interstitial O atom close to the interface of amorphous HfO2 with single-layer MoS2, z = 5.5 Å into a-HfO2 (z = 0 at interface 1), bonding neighbors: q = +1, 1 Hf + 1 O, and q = -2, 3 Hf | HISS (remark: one site in one model; a metastable level in HSE06; includes a wider rearrangement of the stack; the defect moves or rebonds away from this site; its depth differs with its charge; the same calculation in HSE06 missed its lab check) | Fermi level at the 0/-1 charge-state crossover, relative to the monolayer MoS2 VBM 1.49 eV | Fermi level at the -1/-2 charge-state crossover, relative to the monolayer MoS2 VBM 0.99 eV
N on O's site in amorphous Ga-Zn oxide (Ga:Zn = 5:1), mean over 4 sites with 2 Ga + 1 Zn around the replaced O | DFT-HSE06 (remark: a learned potential made the glass; not checked against measurements, and a related check on crystals missed; a single hole may be bound too weakly) | effective U parameter (correlation energy) 0.09 eV
amorphous 1:2:1 indium-gallium-zinc oxide, O atom (neighbours Ga at 1.87 Å (which has 5 O), Zn at 1.91 Å (5 O), In at 2.15 Å (4 O); 2.62 Å from the defect) at an O vacancy holding one H (charge 0; as H on metal; the missing O was bonded to 2 In and 1 Ga; nearest metals Ga at 2.0 Å, In at 2.1 Å, In at 2.2 Å, In at 3.2 Å and Zn at 3.3 Å) | HSE06 on r2SCAN geometries (remark: not checked against measurements; a learned potential made the glass; it may ionize in a larger cell; this form is never the stable one in HSE06) | ¹⁷O isotropic hfcc -24.3 MHz | smallest-magnitude principal component of the oxygen-17 hyperfine interaction -19.2 MHz | intermediate-magnitude principal component of the oxygen-17 hyperfine interaction -19.4 MHz | ¹⁷O hyperfine tensor eigenvalue of greatest magnitude -34.3 MHz
zinc blende Al0.67Sc0.33N with Zn on 2.08% of the cation sites and Hf on 2.08% of the cation sites, stress-free, one quasi-random Al30Sc16HfZnN48 cell | r2SCAN+rVV10 | volume per cation 23.50 Å³
α-quartz SiO2(0001) surface with 9.7 geminal OH groups per nm², etch step (*O)SiF3 + HCl(g) + NH3(g) → *OH + NH3(g) + SiClF3(g) (HCl breaking the last Si-O back bond, with NH3 as the proton's relay; once the site has reacted with 1 HF), 1.44 nm² slab model | HSE06-D3(BJ)//r2SCAN+rVV10 with a CCSD(T) cluster correction (remark: r2SCAN+rVV10 missed its lab check on barriers; a barrierless path may exist; a higher saddle may lie on the way; the saddle covers only a later part of the step; the saddle covers only part of the step) | E(TS) − E(adsorbed products) 0.55 eV
a-InZnO (In:Zn = 1:2), Zn atom (bonded to 4 O; 3.75 Å from the defect) at an O vacancy holding one H (charge -1; as H on metal; the missing O was bonded to 1 In and 3 Zn; nearest metals Zn at 1.9 Å, Zn at 2.1 Å, In at 2.3 Å, Zn at 2.4 Å and Zn at 2.8 Å) | DFT-r2SCAN (remark: not checked against measurements; a learned potential made the glass; it may ionize in a larger cell; metals trap two of the electrons, and in HSE06 such forms are almost never as stable as charge +1; without the cell's charged background, about 0.2 eV higher per unit of positive charge; with the core hole its sign may differ) | Zn 1s XPS binding energy shift (initial-state approximation) referenced to the mean of all Zn sites in the defect-free film 0.02 eV | Zn 1s binding energy shift without final-state effects, relative to the same atom in the absence of the defect 0.16 eV
reaction Ti(CH3)2Cp2* + H* → Ti(CH3)2(Cp)* + CpH* on N/Ti-terminated TiN(100) | rev-vdW-DF2 (remark: this method puts whole depositions too far uphill) | ΔE_rxn (species adsorbed separately) -0.88 eV
interstitially incorporated B in amorphous Zr41Si11N48, inserted into the largest voids, then relaxed, average over sites | DFT-r2SCAN (remark: a learned potential made the glass) | Bader charge of B at the saddle point of the lowest-barrier hop -0.50 e | VB(B) at the TS of the lowest-Ea hop 14.1 Å³ | local magnetic moment of B at the transition state of the lowest-barrier jump 0 μB | first-neighbor distance of B at the saddle of the hop with the lowest activation energy 1.71 angstrom
seventh transition state in the aqueous cleavage of the Si-N bond of SiF2-NH in the ring SiF2NH(SiH2NH)3 (a cluster model of silicon nitride) by water (helped by H3PO4), 3 further explicit waters, etchant at 1 mol/L, associative path; at this point: Si-O breaks | B3LYP-D4/C-PCM | distance between the central Si and the leaving N 1.850 angstrom | imaginary frequency magnitude 41 cm⁻¹
InGaZnO4 in a low-density amorphous state at 4.75 g/cm³, Ga atom (neighbours O at 1.79, 1.82, 1.83 and 1.85 Å; nearest metal Ga at 2.91 Å; 4.41 Å from the defect) at an O vacancy holding one H (charge 0; as H on metal; the missing O was bonded to 2 In and 1 Ga; nearest metals Ga at 1.8 Å, In at 2.3 Å, Zn at 2.9 Å, In at 3.0 Å and Ga at 3.1 Å) | DFT-r2SCAN (remark: not checked against measurements; a learned potential made the glass; this method's Ga and In couplings were 30 to 70% too small in two measured radicals; the isotropic part lacks core polarization; this form is never the stable one in HSE06) | ⁶⁹Ga isotropic HFC constant 69.6 MHz | smallest-magnitude principal component of the ⁶⁹Ga HFC tensor 65.5 MHz | intermediate-magnitude ⁶⁹Ga A-tensor principal component 65.9 MHz | largest-magnitude principal value of the ⁶⁹Ga hyperfine tensor 77.4 MHz
rhombohedral perovskite LaAlO3, Cu_i defect | DFT-HSE06 (remark: a lower state may be missing; less sure for a partly filled d or f shell; r2SCAN misplaces the host's 4f levels; the host's gap may be too narrow; a less sure level; this method missed its lab check) | (1+/0) thermodynamic transition level above the valence band edge 5.11 eV | (1+/0) thermodynamic transition level below the conduction band edge 0.37 eV
tetragonal (P42/nmc) Hf0.5Zr0.5O2 with Ca on 6.25% of the cation sites and compensating vacancies on 3.12% of the O sites, clamped to the polar phase's (111) plane at 0% biaxial strain, in its own lowest orientation, one quasi-random Hf15Zr15Ca2O62 cell | DFT-PBEsol (remark: the same calculation in r2SCAN+rVV10 missed its lab check; the tetragonal cell is distorted, and is tetragonal only on average) | film energy relative to the polar orthorhombic phase (Pca2_1) film -14.3 meV per formula unit